{"compound": "gas-phase ion-pair formation e⁻ + GeCl2(NMe3) → GeCl2⁻ + NMe3⁺ + e⁻", "method": "r2SCAN-D4//ωB97X-D3(BJ)", "remark": "not checked against measurements", "thermochemical threshold Eth(0 K) [eV]": 7.11}
{"compound": "3C-SiC", "system": "barium dopant on a carbon site (BaC), charge +4, no free-carrier scattering, 1e20 defects/cm³", "method": "PBEsol (partly with r2SCAN force constants) + T-matrix and Boltzmann transport", "remark": "the same calculation in r2SCAN missed its lab check on dopants that give free carriers; from a small supercell, whose images affect the defect strongly", "phonon thermal conductivity at 300 K with the defect's mass mismatch but unchanged force constants [W m⁻¹ K⁻¹]": 171}
{"compound": "monoclinic (P21/c) ZrO2 with La on 3.12% of the cation sites and Ta on 3.12% of the cation sites", "system": "stress-free, one quasi-random Zr30LaTaO64 cell", "method": "r2SCAN+rVV10", "remark": "not checked against measurements", "average high-frequency dielectric constant ε∞": 4.92}
{"compound": "gaseous Mo(MeCp)(CO)(NO)", "system": "name: carbonyl(methylcyclopentadienyl)(nitrosyl)molybdenum", "method": "ωB97M-V//ωB97X-D3(BJ)", "Mo(4d) character of the hole left by vertical ionisation [%]": 70, "C(2p) character of the hole left by vertical ionisation [%]": 17, "O(2p) character of the hole left by vertical ionisation [%]": 9, "root-mean-square (RMS) radius of the orbital from which the electron is removed in vertical ionization [angstrom]": 1.7}
{"compound": "first intermediate in the aqueous cleavage of the Si-Si bond of SiH2-SiH2 in the ring SiH2(SiH2)4 (a cluster model of amorphous silicon) by F⁻", "system": "3 further explicit waters, etchant at 1 mol/L, associative path; at this point: adduct", "method": "ωB97M-V/SMD//B3LYP-D4", "Wiberg bond index of the Si–Si bond to the leaving group": 0.98, "IAO net charge q(Si) of the central atom [e]": 0.39, "leaving Si atom charge (IAO) [e]": 0.20, "Wiberg bond order of the new Si–F bond": 0.22}
{"compound": "Ir_6 cluster on 1L-MoS2", "system": "lowest form found, unreacted with the surface", "method": "GGA-PBEsol", "remark": "the same calculation in r2SCAN+rVV10 missed its lab check", "energy gain per atom on clustering of isolated adatoms (positive if clustering is favourable) [eV]": 1.51, "energy per atom relative to the bulk metal [eV]": 2.78, "average binding energy per atom of the supported cluster, free-atom reference (positive = bound) [eV]": 5.59}
{"compound": "InN", "system": "oxygen dopant on a nitrogen site (ON), charge +1, no free-carrier scattering, 1e20 defects/cm³", "method": "PBEsol (partly with r2SCAN force constants) + T-matrix and Boltzmann transport", "remark": "the same calculation in r2SCAN missed its lab check on dopants that give free carriers; the defect's scattering is probably a little low; the host's gap nearly or wholly closes in this functional", "phonon thermal conductivity normal to the c-axis at 300 K [W m⁻¹ K⁻¹]": 91.3, "lattice thermal conductivity along the c axis at 300 K [W m⁻¹ K⁻¹]": 97.6}
{"compound": "amorphous HfO2 surface with an OH density of 6.7 nm⁻²", "system": "H2 adsorbed on a full inhibitor layer of butanethiol (bound by BuSH + OH* → C4H9S* + H2O; 3.3 per nm²), 1.19 nm² cell", "method": "transition-state theory on HSE06-D3(BJ)//r2SCAN+rVV10", "remark": "r2SCAN+rVV10 missed its lab check on layers' densities and losses; one patch of a glass that a learned potential made", "log10 of the molecular desorption rate constant in s⁻¹ at 450 °C": 13.2}